formula & space group & case & theory & remark & length of the most stretched Ru–Al bond at 12% compressive strain [Å] & length of the most stretched Ru–Al bond at 14% compressive strain [Å] & length of the most stretched Ru–Al bond at 16% compressive strain [Å] & length of the most stretched Ru–Al bond at 18% compressive strain [Å] & length of the most stretched Ru–Al bond at 20% compressive strain [Å] & length of the most stretched Ru–Al bond at 22% compressive strain [Å] \\
\hline
RuAl & Pm-3m & in compression along [111], other stresses relaxed & DFT-r2SCAN & past the first instability in r2SCAN & 2.620 & 2.629 & 2.639 & 2.652 & 2.667 & 2.681 \\